When a substitutional Cd impurity at the Au site (Cd(Au)) in potassium gold arsenide K3Au3As2 [#166] (1 in 12) is calculated with WC (remark: doubtful: it includes the strain energy of another functional's geometry), the substitution energy is 0.67 eV. When a (100) film of YRu2GeSi (about 8 Å thick, with Ni for the outermost Ru) is calculated with DFT-HSE06, the theoretical band gap is 0.00 eV. When a substitutional Hf impurity at the Ti site (Hf(Ti)) (next to 2 Ir and 6 Ru) in intermetallic Ti6Ru5Ir [#71] (1 in 12) is calculated with PET-OMat-S (machine-learned potential), the substitution energy is 0.16 eV. When the sodium indium rhodium selenide Na4In3RhSe8 [#166] is calculated with DFT-HSE06, the formation energy is -0.91 eV per atom. When Fe substituting for Si (site 4 of 4) in SiO2 [P1] (1 in 8) is calculated with DSH, the theoretical gap between filled and empty levels is 4.959 eV, the net spin moment of the cell is 4 μB and the largest spin moment on one atom is 3.982 μB. We ran DFT-r2SCAN on a neutral Ge vacancy in Sn3GeSi2 [I-4m2] (30-atom cell) and found that its theoretical widest gap near the Fermi level is 0.218 eV and its theoretical gap between filled and empty levels is 0.000 eV. When the francium rubidium oxide FrRbO4 [#12] is calculated with DFT-PBEsol, the bulk modulus is 20 GPa. We ran DFT-HSE06 on the (100) face of aluminum molybdenum oxide Al2MoO6 [#136] (9.0 Å film) and found that its mean distance to the nearest neighbour is 1.812 Å, its distance between the film's outermost nuclei is 8.712 Å and its shortest distance between two atoms is 1.733 Å. We ran SCAN+rVV10 on the intermetallic Mg6AuBi2(10-10) surface [#189] (13.2 Å film) (remark: doubtful) and found that its work function is 3.77 eV. We ran DFT-r2SCAN on the intermetallic Ta2RuPt(001) surface [#12] (14.5 Å film) and found that its theoretical band gap is 0.00 eV. When the (11-20) face of scandium indium gallium nitride ScIn3GaN5 [#160] (5.2 Å film) is calculated with DFT-HSE06, the theoretical band gap is 1.53 eV. When the (110) face of calcium aluminum silicide CaAlSi [#109] (13.4 Å film) is calculated with r²SCAN+D3(BJ), the work function is 3.67 eV.